Calculated properties

We ran r2SCAN+rVV10 with HSE06 band edges on hexagonal La(0001) on top of AgAlTe2(101) (remark: this method failed a lab check: a barrier's change between two metals on one substrate) and found that its electron barrier is 0.59 eV and its hole barrier is 1.37 eV. We ran r2SCAN with HSE06 band edges on Zr2Si/CdTe(001) (remark: this method failed its lab check) and found that its electron barrier is 0.73 eV and its hole barrier is 0.51 eV. When RhSb/AlAs(110) is calculated with r2SCAN with HSE06 band edges (remark: this method failed its lab check), the electron barrier is 0.97 eV and the hole barrier is 1.02 eV. We ran r2SCAN with HSE06 band edges on PtZn on 6H-SiC(0001) (remark: this method failed its lab check) and found that its electron barrier is 1.51 eV and its hole barrier is 1.39 eV. We ran r2SCAN+rVV10 with HSE06 band edges on SnS monolayer on a Pd(111) electrode (remark: this method failed a lab check: a barrier's change between two contacts, against spectra) and found that its electron barrier is 0.964 eV and its hole barrier is 1.174 eV. We ran r2SCAN with HSE06 band edges on Ni5Ga3 on InAlP2(001) (remark: this method failed its lab check) and found that its electron barrier is 1.21 eV and its hole barrier is 1.02 eV. When phosphorene monolayer on a TaN(100) electrode is calculated with r2SCAN+rVV10 with HSE06 band edges (remark: the sheet didn't stay whole; this method failed a lab check: a barrier's change between two contacts, against spectra), the electron barrier is 0.387 eV and the hole barrier is 1.13 eV. We ran r2SCAN+rVV10 with HSE06 band edges on Ra(110) on top of AgI(110) (remark: this method failed a lab check: a barrier's change between two metals on one substrate) and found that its electron barrier is 0.59 eV and its hole barrier is 1.68 eV. We ran DFT-HSE06 on F_i at the NiGe(101)/Ge(111) interface (impurity sheet density 1.79×10¹⁴ cm⁻²) (remark: another sort of site lies lower; an idealized interface; the same calculation in r2SCAN failed its lab check) and found that its electron barrier is 0.63 eV and its hole barrier is 0.12 eV. When LaZn4/SiGe(100) is calculated with r2SCAN with HSE06 band edges (remark: this method failed its lab check), the electron barrier is 0.47 eV and the hole barrier is 0.56 eV. We ran r2SCAN with HSE06 band edges on Ni2Si/Si(100), with interfacial W (remark: this method failed its lab check) and found that its electron barrier is 0.55 eV and its hole barrier is 0.56 eV. When monolayer SnSe2 on Ti2CCl2 is calculated with r2SCAN+rVV10 with HSE06 band edges (remark: this method failed a lab check: a barrier's change between two contacts, against spectra), the electron barrier is 0.202 eV and the hole barrier is 1.233 eV. When Gd/BP(001) is calculated with r2SCAN with HSE06 band edges (remark: this method failed a lab check: a barrier's change between two contacts on one III–V crystal; this method failed a lab check: a barrier's change between two nitrides or other such compounds on Si or Ge; 4f levels left out), the electron barrier is 0.78 eV and the hole barrier is 1.17 eV. When LuS(100) on top of TaBO4(110) is calculated with r2SCAN+rVV10 with HSE06 band edges (remark: this method failed a lab check: a barrier's change between two metals on one substrate), the electron barrier is 0.68 eV and the hole barrier is 4.62 eV. When LuSi on Ge(001) is calculated with r2SCAN with HSE06 band edges, the electron barrier is 0.35 eV and the hole barrier is 0.30 eV. When Y5Si3/AlGaN2(000-1) is calculated with r2SCAN with HSE06 band edges (remark: this method failed its lab check), the electron barrier is 2.11 eV and the hole barrier is 2.08 eV.